Computed values

Within MACE-MPA-0 (machine-learned potential), Ba3InN in Pm-3m is found to have a Γ-point frequency of the computational cell's topmost phonon branch of 239.5 cm^-1. Within PET-OMat-S (machine-learned potential), rutile SnO2 in P42/mnm (-0.8% uniaxial strain along [110]) (remark: without LO-TO splitting) is found to have a highest phonon wavenumber at q = 0 (without LO–TO splitting) of 712 cm^-1. Measurements on unstrained SnO2 (rutile, P42/mnm) find a highest zone-centre phonon of 782 cm⁻¹ (single crystal, B2g). Within vdW-DF, Na2CaSnSTe3 in Cm (remark: doubtful) is found to have a hole eff. mass (directional harmonic avg.) of 1.040 m0. ZnBiInS4 in Imma was studied in DD-r2SCANH, where its calculated electronic band gap equals 1.4 eV.